non-crystalline In–Ga–Zn oxide with [In]:[Ga]:[Zn] = 1:1:4, In atom (bonded to 5 O at 2.08 to 2.37 Å), sample 4, generated by quenching, no defect introduced | r2SCAN with semicore states (remark: such values missed their lab check, which had only other elements; a learned potential made the glass) | C_Q (e²qQ/h) of ¹¹⁵In: -256 MHz
reactant complex of the gas-phase reaction Si(CH3)3(NHSi(CH3)3) + Si(OH)(NH2)3 → Si(CH3)3(OSi(NH2)3) + Si(CH3)3(NH2), singlet; second reactant: a molecular model of a silanol on nitride; surface modeled: silicon nitride | PW6B95-D3(BJ)//ωB97X-D3(BJ) (remark: not checked against measurements) | H − H(separated reactants) at 298 K: -32.5 kJ mol⁻¹
surface-hydroxylated α-Al2O3(0001) with bridge-bonded OH at an areal density of 15.3 nm⁻², band of the bend of OH bonded to two Al (the highest in wavenumber of 3 such; 6 modes per cell) at the reacting site before the step O-H* + Hf(MeCp)2Me(OMe) → O-Hf(MeCp)2(OMe)* + CH4, cell area 1.4 nm² | rev-vdW-DF2 (remark: such values missed their lab check in r2SCAN+rVV10) | intensity-weighted mean harmonic frequency: 911 1/cm
Ti2InC (P63/mmc), r2SCAN structure | DFT (PBEsol) | product of bulk resistivity and electron mean free path for current along a, with constant mean free path: 14.6 ×10⁻¹⁶ Ω m² | resistivity–mean free path product for transport along c, constant-λ approximation: 75.1 ×10⁻¹⁶ Ω m² | ρ·λ (constant-MFP model, with ρ taken as 3/Tr σ): 20.0 ×10⁻¹⁶ Ω m²
aqueous-phase In–N bond scission by HF + H3O⁺ in the InN model cluster In(OH)F(H2O)-NHIn(OH)2(H2O), 3 additional explicit water molecules, 1 M preassociated etchant, incoming ligand binds to the metal first | ωB97M-V/SMD//B3LYP-D4 (remark: this method missed its lab check; includes the metal's uptake of water; the metal may hold too few waters; forms with a further bridge, which can be much lower, were left out) | reactant complex (RC) electronic energy relative to infinitely separated reactants: -197.6 kJ mol⁻¹ | electronic energy change from the separated reactants to the first transition state (forming the In-F bond): -184.5 kJ mol⁻¹ | INT electronic energy vs. separated reactants (non-water ligand added to metal, target bond unbroken): -225.4 kJ mol⁻¹ | ΔE(TS2, In–N cleavage + H transfer) vs. separated reactants: -144.7 kJ mol⁻¹ | electronic energy of the exit-channel complex relative to the separated-reactant asymptote: -225.4 kJ mol⁻¹
SiCl2SiCl3 adsorbate on NiSi2(111), Si-terminated | rev-vdW-DF2 | q_ads (Bader): -0.24 e | ΔΦ (after minus before adsorption) at one adsorbate per 1.15 nm²: 0.29 eV | harmonic ν_max of the adsorbate: 565 1/cm
loss of one N atom from adsorbed CH3C(CH2)(CH3)N to the surface, forming CH3C(CH2)CH3* and N*, on Si-terminated WSi2(112) in the tetragonal phase | r2SCAN+rVV10//rev-vdW-DF2 (remark: not checked against measurements) | ΔE of reaction with adsorbates at infinite separation: 0.12 eV
elementary step Al(C2H5)I* → AlI* + C2H5* on Al-terminated γ-phase TiAl(110) | RPBE//rev-vdW-DF2 (remark: this method puts whole depositions too far uphill) | ΔE of reaction with adsorbates at infinite separation: 0.24 eV
gaseous SnMeF2⁺, singlet, cation of: difluoro(methyl)tin | ωB97X-D3(BJ) | Sn–C separation: 2.099 Å | distance between the central Sn atom and a coordinating F atom: 1.857 Å | ∠C–Sn–F: 127 ° | F–Sn–F interatomic angle: 106 °
clean (111) facet of Cu, reaction Hf(NMe2)4 → C8H23HfN4* + H* (by C-H scission; Hf(NMe2)4 = tetrakis(dimethylamido)hafnium) at a full inhibitor layer of 1-hexyne (bound by BuCCH → C6H9* + ½ H2; 6.1 per nm²), 1.48 nm² supercell, gas pressure 10 Pa | transition-state theory on rev-vdW-DF2//r2SCAN+rVV10 (remark: not checked against measurements; a surface atom is drawn up, over an unknown barrier; from a constrained structure, not a true saddle; the final products' energy is unknown; with estimated vibrations) | log10(net TOF / s⁻¹) at 150 °C, without competing reactions: -57.6 | log10(net TOF / s⁻¹) at 250 °C, without competing reactions: -47.6 | log10(net TOF / s⁻¹) at 350 °C, without competing reactions: -40.8
the reaction Mo(NH3)F3* → MoF3* + NH3* on Mo/N-terminated β-Mo2N(001) | rev-vdW-DF2 | Mo–N distance in the transition state, breaking bond: 2.80 Å | magnitude of the imaginary frequency at the transition state in the rigid-slab approximation: 113 1/cm | net Bader charge of the adsorbate at the transition state: -0.94 e | ZPE correction to the forward barrier: -0.04 eV
silica (SiO2), primary knock-on oxygen atom, α-quartz type, PKA coordinated by 2 Si, 180-atom supercell, 0 K, recoil direction [-0.02 0.02 0.01 -1], 43° from the direction to a bonded neighbor, impact parameter 1.1 Å with the Si atom 1.2 Å ahead, PKA energy 22.6 eV, single trajectory | r2SCAN molecular dynamics | E_kin of the PKA at 27.8 fs: 4.15 eV | E_kin of the PKA at 41.33 fs: 1.43 eV | E_kin of the PKA at 64.57 fs: 0.47 eV | E_kin of the PKA at 93.65 fs: 0.57 eV | E_kin of the PKA at 141.48 fs: 0.20 eV | E_kin of the PKA at 208.79 fs: 0.16 eV